Computed values

Compound, Symmetry, System, Theory, "κ_L,a [W m⁻¹ K⁻¹]", κ_ph ∥ b [W m⁻¹ K⁻¹], c-axis lattice thermal conductivity [W m⁻¹ K⁻¹]
Sr₂ZnRhO₆, P2₁/c, 300 K, r2SCAN, 2.5, 2.3, 2.4